Calculated properties

Calculations on the reaction O-H* + Ru(acac)2(CO)2 → O-Ru(acac)(CO)2* + Hacac (Ru(acac)2(CO)2 = bis(acetylacetonato)dicarbonylruthenium) on methyl-terminated amorphous SiO$_{2}$ with residual OH (2.8 Si-CH$_{3}$ and 1.4 OH per nm²), a model of SiOCH (1.45 nm² periodic slab, gas held at 10 Pa) with transition-state theory on ωB97M-V//r²SCAN+rVV10 (remark: r2SCAN+rVV10 missed its lab check on sticking probabilities; one patch of a glass that a learned potential made; the product can fall back, so it assumes a further step that takes 1 s; the slab may have a lower form) yield a log10 of the net rate per site in s⁻¹ at 150 °C, ignoring competing reactions of -9.0, a log10 of the net rate per site in s⁻¹ at 250 °C, ignoring competing reactions of -9.0, a log10 of the net rate per site in s⁻¹ at 350 °C, ignoring competing reactions of -7.3 and a log10 of the net rate per site in s⁻¹ at 450 °C, ignoring competing reactions of -6.1.

With transition-state theory on rev-vdW-DF2//r²SCAN+rVV10, we obtain for the reaction HfI4 → HfI3* + I* at a full inhibitor layer of ethanol (bound by EtOH → C2H5O* + ½ H2; 6.7 per nm²), less one molecule per cell, on bare W(110) (1.48 nm² cell, gas at 10 Pa) (remark: not checked against measurements; a lower path may exist; from a constrained structure, not a true saddle; the inhibitors move aside, over an unknown barrier; the product can fall back, so it assumes a further step that takes 1 s; the reference layer relaxed to a lower form; the top may be a constrained point on the way into the layer; with estimated vibrations) a log10 of the net rate per site in s⁻¹ at 150 °C, ignoring competing reactions of -14.5, a log10 of the net rate per site in s⁻¹ at 250 °C, ignoring competing reactions of -14.5 and a log10 of the net rate per site in s⁻¹ at 350 °C, ignoring competing reactions of -14.4.

Calculations on the reaction Mo(C6H6)2 → Mo(C6H6)* + C6H6 at a full inhibitor layer of acetylacetone (enol) (bound by Hacac + NH2* → C5H7O2* + NH3; 3.4 per nm²), less one molecule per cell, on NH$_{2}$/NH-terminated amorphous Si$_{3}$N$_{4}$ (4.3 NH$_{2}$/nm², 4.3 NH/nm²) (1.16 nm² periodic slab, gas held at 10 Pa) with transition-state theory on optB88-vdW//r²SCAN+rVV10 (remark: not checked against measurements; a structure isn't fully relaxed; an unconfirmed saddle; an upper limit; assumes that the by-product leaves freely; its edge-sharing tetrahedra may be unusually reactive; one patch of a glass that a learned potential made; the final products' energy is unknown; the slab has a lower form; with estimated vibrations) yield a log10 of the net rate per site in s⁻¹ at 150 °C, ignoring competing reactions of -17.3, a log10 of the net rate per site in s⁻¹ at 250 °C, ignoring competing reactions of -14.1 and a log10 of the net rate per site in s⁻¹ at 350 °C, ignoring competing reactions of -11.8.

With transition-state theory on HSE06-D3(BJ)//r²SCAN+rVV10, we obtain for the reaction O-H* + Hf(OtBu)4 → O-Hf(OtBu)3* + tBuOH (Hf(OtBu)4 = tetrakis(tert-butoxo)hafnium) at a full inhibitor layer of butylphosphonic acid (bound by BuPO3H2 + OH* → PC4H10O3* + H2O; 3.3 per nm²) on a-HfO$_{2}$ (6.7 OH/nm²) (1.19 nm² periodic slab, gas held at 10 Pa) (remark: not checked against measurements; crowded by its periodic images; from a constrained structure, not a true saddle; one patch of a glass that a learned potential made; other bonds change too; the final products' energy is unknown; with estimated vibrations) a log10 of the net rate per site in s⁻¹ at 150 °C, ignoring competing reactions of -83.9, a log10 of the net rate per site in s⁻¹ at 250 °C, ignoring competing reactions of -69.4 and a log10 of the net rate per site in s⁻¹ at 350 °C, ignoring competing reactions of -59.6.

Calculations on the reaction [C2H4S2]H* + Ru(EtCp)2 → [C2H4S2]Ru(EtCp)* + EtCpH (Ru(EtCp)2 = bis(ethylcyclopentadienyl)ruthenium) at a full inhibitor layer of 1,2-ethanedithiol (bound by ethanedithiol → C2H5S2* + ½ H2; 3.2 per nm²) on Ru(0001) (clean surface) (1.57 nm² periodic slab, gas held at 10 Pa) with transition-state theory on optB88-vdW//r²SCAN+rVV10 (remark: not checked against measurements; other bonds change too; with estimated vibrations) yield a log10 of the net rate per site in s⁻¹ at 150 °C, ignoring competing reactions of -9.8, a log10 of the net rate per site in s⁻¹ at 250 °C, ignoring competing reactions of -8.2 and a log10 of the net rate per site in s⁻¹ at 350 °C, ignoring competing reactions of -7.1.

Calculations on the reaction O-H* + MoO2Cl2 → O-MoO2Cl* + HCl at a full inhibitor layer of 1,2,4-triazole (bound by triazole + OH* → C2H2N3* + H2O; 2.7 per nm²) on amorphous Al2O3 with 7.2 OH per nm² (1.11 nm² cell, gas at 10 Pa) with transition-state theory on rev-vdW-DF2//r²SCAN+rVV10 (remark: not checked against measurements; from a constrained structure, not a true saddle; one patch of a glass that a learned potential made; the slab has a lower form; with estimated vibrations) yield a log10 of the net rate per site in s⁻¹ at 250 °C, ignoring competing reactions of 0.4, a log10 of the net rate per site in s⁻¹ at 400 °C, ignoring competing reactions of 0.2 and a log10 of the net rate per site in s⁻¹ at 550 °C, ignoring competing reactions of 0.2.

With transition-state theory on optB88-vdW//r²SCAN+rVV10, we obtain for the reaction MoO2(acac)2 → C10H13MoO6* + H* (by C-H scission; MoO2(acac)2 = bis(acetylacetonato)dioxomolybdenum) at a full inhibitor layer of acetic acid (bound by AcOH → C2H3O* + O* + ½ H2; 3.9 per nm²) on Mo(110) (clean surface) (1.54 nm² periodic slab, gas held at 10 Pa) (remark: not checked against measurements; assumes that the H is carried off; with estimated vibrations) a log10 of the net rate per site in s⁻¹ at 150 °C, ignoring competing reactions of -26.4, a log10 of the net rate per site in s⁻¹ at 250 °C, ignoring competing reactions of -18.8 and a log10 of the net rate per site in s⁻¹ at 350 °C, ignoring competing reactions of -13.7.